Computed values

r²SCAN run on non-crystalline In–Ga–Zn oxide with [In]:[Ga]:[Zn] = 1:4:1, O atom (bonded to 1 In and 2 Ga; 2.94 Å from the defect) at interstitial H (charge -1; as a hydroxyl; nearest metals Ga at 2.5 Å, Ga at 2.7 Å, In at 2.7 Å, In at 2.7 Å and Zn at 2.8 Å) (remark: not checked against measurements; a learned potential made the glass; metals trap two of the electrons, and in HSE06 such forms are almost never as stable as charge +1; includes a lasting rearrangement of the glass; without the cell's charged background, about 0.2 eV higher per unit of positive charge; with the core hole its sign may differ) finished: initial-state O 1s binding-energy shift (relative to its element's mean in the defect-free film) = -0.51 eV, initial-state O 1s binding-energy shift (relative to the same atom without the defect) = -0.37 eV
r²SCAN run on amorphous In-Ga-Zn oxide (In:Ga:Zn = 2:3:1), O atom (bonded to 2 Ga and 1 Zn; 2.56 Å from the defect) at interstitial H (charge -1; as a hydroxyl; nearest metals Ga at 2.3 Å, Zn at 2.5 Å, Zn at 2.8 Å, Ga at 2.9 Å and In at 2.9 Å) (remark: not checked against measurements; a learned potential made the glass; it may ionize in a larger cell; metals trap two of the electrons, and in HSE06 such forms are almost never as stable as charge +1; without the cell's charged background, about 0.2 eV higher per unit of positive charge; with the core hole its sign may differ) finished: initial-state O 1s binding-energy shift (relative to its element's mean in the defect-free film) = -0.66 eV, initial-state O 1s binding-energy shift (relative to the same atom without the defect) = -0.14 eV
r²SCAN run on non-crystalline In–Ga–Zn oxide with [In]:[Ga]:[Zn] = 1:1:4, O atom (bonded to 2 Ga and 2 Zn; 3.69 Å from the defect) at an O vacancy (charge 0; the missing O was bonded to 4 Zn; nearest metals Zn at 1.6 Å, Zn at 1.7 Å, Zn at 1.8 Å, Zn at 1.8 Å and Ga at 3.5 Å) (remark: not checked against measurements; a learned potential made the glass; with the core hole its sign may differ) finished: initial-state O 1s binding-energy shift (relative to its element's mean in the defect-free film) = -0.12 eV, initial-state O 1s binding-energy shift (relative to the same atom without the defect) = -0.04 eV
r²SCAN run on amorphous InGaO_x (In/Ga = 1/5), O atom (bonded to 1 In and 3 Ga; 3.01 Å from the defect) at interstitial H (charge +1; as a hydroxyl; nearest metals Ga at 2.3 Å, In at 2.6 Å, Ga at 2.7 Å, In at 2.9 Å and In at 2.9 Å) (remark: not checked against measurements; a learned potential made the glass; without the cell's charged background, about 0.2 eV higher per unit of positive charge; with the core hole its sign may differ) finished: initial-state O 1s binding-energy shift (relative to its element's mean in the defect-free film) = 0.91 eV, initial-state O 1s binding-energy shift (relative to the same atom without the defect) = 0.10 eV
r²SCAN run on non-crystalline In–Ga–Zn oxide with [In]:[Ga]:[Zn] = 4:2:3, O atom (bonded to 4 In; 3.99 Å from the defect) at an O vacancy with one H 2.2 Å away (charge -1; as H on metal; the missing O was bonded to 1 In, 1 Ga and 2 Zn; the metals nearest to the vacant site are Zn at 1.4 Å, Ga at 1.5 Å, Zn at 2.0 Å, In at 2.4 Å and Zn at 3.4 Å) (remark: not checked against measurements; a learned potential made the glass; it may ionize in a larger cell; metals trap two of the electrons, and in HSE06 such forms are almost never as stable as charge +1; without the cell's charged background, about 0.2 eV higher per unit of positive charge; with the core hole its sign may differ) finished: initial-state O 1s binding-energy shift (relative to its element's mean in the defect-free film) = -0.46 eV, initial-state O 1s binding-energy shift (relative to the same atom without the defect) = 0.00 eV
r²SCAN run on amorphous InGaO_x (In/Ga = 1/2), O atom (bonded to 1 In and 2 Ga; 3.04 Å from the defect) at an O vacancy (charge 0; the missing O was bonded to 2 In and 2 Ga; nearest metals In at 1.8 Å, Ga at 2.1 Å, Ga at 2.1 Å, In at 2.6 Å and Ga at 3.3 Å) (remark: not checked against measurements; a learned potential made the glass; with the core hole its sign may differ) finished: initial-state O 1s binding-energy shift (relative to its element's mean in the defect-free film) = 0.15 eV, initial-state O 1s binding-energy shift (relative to the same atom without the defect) = -0.09 eV
r²SCAN run on amorphous InZnO_x (In/Zn = 1/2), O atom (bonded to 3 In and 1 Zn; 3.29 Å from the defect) at an O vacancy (charge +2; the missing O was bonded to 1 In and 3 Zn; nearest metals Zn at 2.3 Å, In at 2.4 Å, Zn at 2.8 Å, Zn at 2.9 Å and Zn at 3.0 Å) (remark: not checked against measurements; a learned potential made the glass; without the cell's charged background, about 0.2 eV higher per unit of positive charge; with the core hole its sign may differ) finished: initial-state O 1s binding-energy shift (relative to its element's mean in the defect-free film) = 0.00 eV, initial-state O 1s binding-energy shift (relative to the same atom without the defect) = 0.10 eV
r²SCAN run on amorphous GaZnO_x (Ga/Zn = 1/2), O atom (bonded to 1 Ga and 2 Zn; 3.66 Å from the defect) at an O vacancy (charge 0; the missing O was bonded to 2 Ga and 1 Zn; nearest metals Zn at 1.5 Å, Ga at 1.9 Å, Ga at 2.4 Å, Zn at 3.2 Å and Zn at 3.4 Å) (remark: not checked against measurements; a learned potential made the glass; with the core hole its sign may differ) finished: initial-state O 1s binding-energy shift (relative to its element's mean in the defect-free film) = 0.23 eV, initial-state O 1s binding-energy shift (relative to the same atom without the defect) = 0.14 eV
r²SCAN run on amorphous In-Zn oxide (In:Zn = 5:1), O atom (bonded to 3 In and 1 Zn; 2.43 Å from the defect) at an O vacancy holding two H (charge +2; as one H on metal and a hydroxyl; the missing O was bonded to 3 In; nearest metals In at 2.0 Å, In at 2.3 Å, In at 2.7 Å, Zn at 2.8 Å and In at 3.5 Å) (remark: not checked against measurements; a learned potential made the glass; without the cell's charged background, about 0.2 eV higher per unit of positive charge; with the core hole its sign may differ) finished: initial-state O 1s binding-energy shift (relative to its element's mean in the defect-free film) = 0.70 eV, initial-state O 1s binding-energy shift (relative to the same atom without the defect) = 0.11 eV
r²SCAN run on amorphous In-Ga-Zn oxide (In:Ga:Zn = 2:1:1), O atom (bonded to 3 In and 1 Ga; 3.95 Å from the defect) at interstitial H (charge -1; as H on metal; nearest metals In at 1.8 Å, In at 1.9 Å, Zn at 2.7 Å, Zn at 3.0 Å and In at 3.2 Å) (remark: not checked against measurements; a learned potential made the glass; usually not the lowest form at this charge; without the cell's charged background, about 0.2 eV higher per unit of positive charge; with the core hole its sign may differ) finished: initial-state O 1s binding-energy shift (relative to its element's mean in the defect-free film) = -0.09 eV, initial-state O 1s binding-energy shift (relative to the same atom without the defect) = 0.01 eV
r²SCAN run on amorphous In-Ga-Zn oxide (In:Ga:Zn = 1:1:2), O atom (bonded to 1 In and 2 Ga; 3.23 Å from the defect) at an O vacancy (charge 0; the missing O was bonded to 1 In and 2 Zn; nearest metals Zn at 1.6 Å, Zn at 1.6 Å, In at 2.1 Å, Zn at 2.8 Å and In at 3.0 Å) (remark: not checked against measurements; a learned potential made the glass; with the core hole its sign may differ) finished: initial-state O 1s binding-energy shift (relative to its element's mean in the defect-free film) = 0.22 eV, initial-state O 1s binding-energy shift (relative to the same atom without the defect) = -0.01 eV
r²SCAN run on a-InGaZnO4 cooled at a rate of 3 × 10¹² K/s, O atom (neighbours Ga at 1.87 Å (which has 4 O), Ga at 1.88 Å (4 O), In at 2.21 Å (5 O)), melt-quench model no. 6, without defects (remark: not checked against measurements; a learned potential made the glass) finished: initial-state O 1s binding-energy shift (relative to its element's mean in the defect-free film) = 0.06 eV
r²SCAN run on amorphous GaZnO_x (Ga/Zn = 5/1), O atom (bonded to 3 Ga; 1.85 Å from the defect) at an O vacancy (charge +2; the missing O was bonded to 3 Ga; nearest metals Ga at 1.8 Å, Ga at 1.9 Å, Ga at 2.6 Å, Ga at 3.2 Å and Ga at 3.3 Å) (remark: not checked against measurements; a learned potential made the glass; includes a lasting rearrangement of the glass; without the cell's charged background, about 0.2 eV higher per unit of positive charge; with the core hole its sign may differ) finished: initial-state O 1s binding-energy shift (relative to its element's mean in the defect-free film) = 0.02 eV, initial-state O 1s binding-energy shift (relative to the same atom without the defect) = -0.10 eV
r²SCAN run on amorphous GaZnO_x (Ga/Zn = 1/1), O atom (bonded to 1 Ga and 2 Zn; 3.00 Å from the defect) at an O vacancy holding one H (charge +1; as H on metal; the missing O was bonded to 2 Ga and 1 Zn; nearest metals Ga at 1.5 Å, Ga at 2.1 Å, Zn at 2.3 Å, Ga at 3.3 Å and Ga at 3.4 Å) (remark: not checked against measurements; a learned potential made the glass; without the cell's charged background, about 0.2 eV higher per unit of positive charge; with the core hole its sign may differ) finished: initial-state O 1s binding-energy shift (relative to its element's mean in the defect-free film) = -0.46 eV, initial-state O 1s binding-energy shift (relative to the same atom without the defect) = 0.10 eV
r²SCAN run on amorphous InZnO_x (In/Zn = 2/1), O atom (bonded to 2 In and 2 Zn; 2.72 Å from the defect) at an O vacancy (charge +2; the missing O was bonded to 3 In; nearest metals In at 2.4 Å, In at 2.5 Å, Zn at 2.8 Å, In at 3.2 Å and In at 3.4 Å) (remark: not checked against measurements; a learned potential made the glass; without the cell's charged background, about 0.2 eV higher per unit of positive charge; with the core hole its sign may differ) finished: initial-state O 1s binding-energy shift (relative to its element's mean in the defect-free film) = 0.31 eV, initial-state O 1s binding-energy shift (relative to the same atom without the defect) = 0.36 eV
r²SCAN run on non-crystalline In–Ga–Zn oxide with [In]:[Ga]:[Zn] = 5:1:6, O atom (bonded to 1 In, 1 Ga and 2 Zn; 3.51 Å from the defect) at interstitial H (charge -1; as a hydroxyl; nearest metals Zn at 2.6 Å, In at 2.7 Å, Ga at 2.8 Å, In at 2.9 Å and In at 2.9 Å) (remark: not checked against measurements; a learned potential made the glass; it may ionize in a larger cell; metals trap two of the electrons, and in HSE06 such forms are almost never as stable as charge +1; without the cell's charged background, about 0.2 eV higher per unit of positive charge; with the core hole its sign may differ) finished: initial-state O 1s binding-energy shift (relative to its element's mean in the defect-free film) = 0.17 eV, initial-state O 1s binding-energy shift (relative to the same atom without the defect) = 0.01 eV